HSE06 on r2SCAN geometries run on a-InZnO (In:Zn = 5:1), In atom (bonded to 5 O; 3.67 Å from the defect) at an O vacancy (charge +2; the missing O was bonded to 3 In; nearest metals In at 2.5 Å, In at 2.6 Å, In at 2.6 Å, In at 3.4 Å and In at 3.4 Å) (remark: such values missed their lab check, which had only other elements; a learned potential made the glass) finished: ¹¹⁵In NMR quadrupolar coupling parameter C_Q = 178 MHz
LAK on r2SCAN geometries run on a-InGaO (In:Ga = 2:1), In atom (bonded to 4 O and 1 H; to 5 O without the defect; 1.90 Å from the defect) at interstitial H (charge -1; as H on metal; nearest metals Ga at 1.7 Å, In at 1.9 Å, In at 2.9 Å, In at 3.2 Å and Ga at 3.6 Å) (remark: such values missed their lab check, which had only other elements; a learned potential made the glass; usually not the lowest form at this charge) finished: ¹¹⁵In NMR quadrupolar coupling parameter C_Q = 266 MHz